Calculated properties

Mg4Zn3O7 in Imm2, no. 44, N-for-O substitution (N_O) (site 4 of 7), 7.14% N substitution by GGA-PBEsol -> total magnetic moment per cell 1 μ_B, largest on-site spin moment 0.390 μ_B
cubic MgO2, Au-for-Mg substitution (Au_Mg), 1 out of 16 by PBEsol+SOC -> total magnetic moment per cell 0.969 μ_B, largest on-site spin moment 0.441 μ_B, maximum on-site orbital magnetic moment (absolute value) 0.244 μ_B
LiInP2O7 in P2_1, no. 4, neutral Li interstitial (Li_i), 44-atom simulation cell by GGA-PBEsol -> total magnetic moment per cell 1 μ_B, largest on-site spin moment 0.239 μ_B
Mn3Pt in Pm-3m, no. 221, As-for-Mn substitution (As_Mn), 1 out of 24 by r2SCAN meta-GGA (remark: doubtful: the cells may be in different spin or electronic states, so their differences needn't come from the stated change) -> total magnetic moment per cell 81.43 μ_B
roquesite (CuInS2), Ti-for-Cu substitution (Ti_Cu), 25% Ti substitution by r2SCAN meta-GGA (remark: doubtful: the moment doesn't fit the electron count, so bands are partly filled on this k-mesh) -> total magnetic moment per cell 2.292 μ_B, largest on-site spin moment 1.395 μ_B
CaI2 in R-3m, neutral I vacancy, 36-atom cell by r²SCAN+rVV10 -> total magnetic moment per cell 1 μ_B, largest on-site spin moment 0.084 μ_B
Rb2PbTe2 in Ibam, In substituting for Pb, 1 in 6 by HLE16 -> total magnetic moment per cell 1.002 μ_B, largest on-site spin moment 0.240 μ_B
AlN in F-43m, Co substituting for Al, 12.5% Co by BLYP -> total magnetic moment per cell 3.99 μ_B, largest on-site spin moment 2.663 μ_B